An O atom (bonded to 1 In, 1 Ga and 2 Zn; 2.65 Å from the defect) at interstitial H (charge -1; as H on metal; nearest metals Ga at 1.6 Å, Zn at 2.0 Å, Ga at 2.6 Å, Ga at 2.9 Å and Ga at 3.0 Å) in amorphous In-Ga-Zn oxide (In:Ga:Zn = 1:3:2) was studied in LAK on r2SCAN geometries (remark: such values missed their lab check; a learned potential made the glass; usually not the lowest form at this charge), where its NQCC C_Q for ¹⁷O equals -3.04 MHz.
Within HSE06 on r2SCAN geometries, an O atom (bonded to 4 In; 3.25 Å from the defect) at an O vacancy (charge 0; the missing O was bonded to 3 In; nearest metals In at 1.9 Å, In at 2.0 Å, In at 2.3 Å, In at 3.5 Å and In at 3.8 Å) in a-InGaZnO (In:Ga:Zn = 10:1:1) (remark: such values missed their lab check; a learned potential made the glass; it may ionize in a larger cell) is found to have a NQCC C_Q for ¹⁷O of 3.20 MHz.